Simulation summary

According to r²SCAN+rVV10, RbLiTlCl3 (space group P21/m) has a distance between the nearest lithium and chlorine atoms of 2.29 Å, a distance between the nearest thallium and chlorine atoms of 2.93 Å and a distance between the nearest rubidium and chlorine atoms of 3.21 Å.